monoclinic Bi2 Li1 O6 Sb1 (P2_1/c); HSE; theoretical least direct gap 4.32 eV; density 8.32 g/cm³; energy above competing phases 46 meV/atom
orthorhombic F5 Ga1 Hg2 (Immm); GGA-PBE; theoretical least direct gap 2.63 eV
hexagonal Li2 Se1 (P6_3mc); HSE; theoretical least direct gap 3.89 eV
monoclinic Na2 Nb1 O6 Ta1 (P2_1); HSE; theoretical least direct gap 3.92 eV
tetragonal Co2 F1 O4 P1 (I4_1/amd); r²SCAN+rVV10; theoretical least direct gap 1.26 eV
orthorhombic K2 Te5 (Cmcm); HSE; theoretical least direct gap 0.49 eV
orthorhombic K2 O3 Pb1 (Cmc2_1); HSE; theoretical least direct gap 2.75 eV
monoclinic Cl3 F2 Pa1 (C2/m); HSE; theoretical least direct gap 4.15 eV
monoclinic Bi2 F3 O4 Ta1 (Cm); HSE; theoretical least direct gap 4.06 eV
monoclinic H1 Sb1 Sr1 Zn1 (Cm); HSE; theoretical least direct gap 2.19 eV; density 5.31 g/cm³; energy above competing phases 15 meV/atom
NaPbF3 (R3c); HSE; theoretical least direct gap 5.76 eV
cubic K2SnBr6 (Fm-3m); HSEsol; theoretical least direct gap 2.27 eV; density 3.86 g/cm³; energy above competing phases 15 meV/atom [experiment: K2SnBr6 (phase not stated): density 3.783 g/cm³]
trigonal Ag1 C2 Cs3 N2 (P-3m1); HSE; theoretical least direct gap 2.63 eV
MgBe2N2 (P-3m1); r²SCAN; theoretical least direct gap 5.83 eV
tetragonal Cs2 I4 Pt1 (P4/mmm); HSE; theoretical least direct gap 2.53 eV
hexagonal Br2 La1 (P6_3/mmc); GGA-PBE; theoretical least direct gap 0.90 eV
tetragonal perovskite PbTiO3; HSE; theoretical least direct gap 3.57 eV
Ni5Cr2O8 (Immm); r²SCAN+U; theoretical least direct gap 2.18 eV
triclinic P2 S6 Sn2 (P-1); HSE; theoretical least direct gap 2.81 eV
MnPO3F (P-3m1); r²SCAN+rVV10; theoretical least direct gap 3.68 eV
Rb2CuP (Cmcm); HSE; theoretical least direct gap 1.84 eV; density 3.70 g/cm³; energy above competing phases -22 meV/atom
K2WBr6 (I4/m); HSE; theoretical least direct gap 1.28 eV
monoclinic Eu1 O4 Ta1 (P2/c); r²SCAN; theoretical least direct gap 0.84 eV
KMgAs (P4/nmm); HSE; theoretical least direct gap 2.06 eV
CsCl-type CsAu (Pm-3m); HSE; theoretical least direct gap 1.82 eV
tetragonal Ba2 O4 Ti1 (I4/mmm); HSE; theoretical least direct gap 3.47 eV
Ba2ThSnO6 (R-3); HSEsol; theoretical least direct gap 6.29 eV; theoretical band gap with spin-orbit coupling 5.43 eV; density 7.62 g/cm³; energy above competing phases 43 meV/atom
tetragonal Be1 Ge2 N4 Zn1 (P-42m); HSE; theoretical least direct gap 3.57 eV
tetragonal Ba2 Ra1 S5 Ti1 (I4/mcm); HSE; theoretical least direct gap 2.24 eV
cubic Br3 Cs1 Mg1 (Pm-3m); HSE; theoretical least direct gap 4.22 eV
Lu2TaO5(OH) (Pc); HSE; theoretical least direct gap 5.78 eV; density 9.09 g/cm³; energy above competing phases 45 meV/atom
monoclinic Ag1 I1 Te2 (P2_1/c); HSE; theoretical least direct gap 1.70 eV